Simulation summary

With r²SCAN+rVV10, we obtain for BiTeCl (P3m1) a m*_DOS (electrons) of 0.26 m_e, a CB effective density of states at 300 K of 3.3e+18 per cm³, an energy separation to the next conduction band of 0.91 eV, a hole effective mass of 0.97 m_e, a hole DOS mass mdh of 1.7 m_e and an effective valence band density of states (300 K) of 5.7e+19 per cm³.
Calculations on BaMn(PO4)2 (No. 147) with r²SCAN+U yield a m*_DOS (electrons) of 23 m_e, a CB effective density of states at 300 K of 2.8e+21 per cm³, a separation between the lowest conduction band and the next one of the same spin of 0.00 eV, an energy offset to the CBM of the other spin channel of 0.72 eV, a hole effective mass of 3.9 m_e and a hole DOS mass mdh of 5.1 m_e.